When the (010) face of InGaAl3Sb5 (indium gallium aluminum antimonide) [#44] (film 6.6 angstroms in thickness) is calculated with mBEEF (remark: doubtful: it includes the strain energy of another functional's geometry), the surface energy is 0.6 J m⁻². When a (11-20)-oriented Pb3SSe2 surface [#164] (film 8.5 angstroms in thickness) is calculated with PBEsol, the surface energy is 0.4 J m⁻². When the (11-20) surface of TbGa2 [P6/mmm] (8.4 Å film) is calculated with MACE-MPA-0 (machine-learned potential), the surface energy is 1.2 J m⁻². When a (100)-oriented intermetallic TiFe2Al5 surface [#139] (film 3.9 angstroms in thickness) is calculated with HSE06 (remark: doubtful: it includes the strain energy of another functional's geometry), the surface energy is 1.7 J m⁻².